Calculated properties

compound; symmetry; system; method; remark; result
Pt2Au; -; thin (0001)-oriented layer, t_film ≈ 14 Å, surface ∥ parent {111}_cubic, outermost Pt → Pd; HSE06 hybrid DFT; -; density of states within about 0.2 eV of the Fermi level 0.757 states/eV per atom
rock-salt HfN; Fm-3m; Cd substituting for Hf, 6.25% Cd; MS1; -; density of states within about 0.4 eV of the Fermi level 0.276 states/eV per atom
SrCu2SiS4; I-42m; -; DFT-LDA; -; hole mass (harmonic mean over directions) 0.700 m_e
Sr6SiSn2; P-62m; (10-10) surface, 22.4 Å film; DFT (PBEsol); -; work function 2.42 eV
Al5Ga3N4P4; P1; -; r2SCAN meta-GGA; -; volume 15.0 Å³ per atom
α-CaF2; -; Pb_Ca, substituted fraction x = 1/16; PET-OMat-S+D3(BJ) (machine-learned potential); -; substitution energy 4.99 eV
CaSnO3; R-3; K substituting for Ca, 1 in 6; r²SCAN+D3(BJ); doubtful: it includes the strain energy of another functional's geometry; substitution energy 5.74 eV
Y3Co7Si2; C2/m; Al_Si, substituted fraction x = 1/6; DFT (PBEsol); doubtful: it relaxed to a cell whose proportions differ from the given one's by over 8%; substitution energy 0.99 eV